Formula; System; Functional; Remark; Result
atomic H adsorbed on Ir(211) precovered with 1.6 (EtCp) per nm²; 1.82 nm² cell; r2SCAN+rVV10//rev-vdW-DF2; the same calculation in rev-vdW-DF2 missed its lab check on clean surfaces; reaction energy of formation from gaseous H2 -0.92 eV
EtCp-covered Rh(111) surface (1.9 ligands/nm²) with one N adatom added; 1.57 nm² cell; rev-vdW-DF2; this method missed its lab check on clean surfaces; formation energy relative to NH3(g) and H2(g) 0.40 eV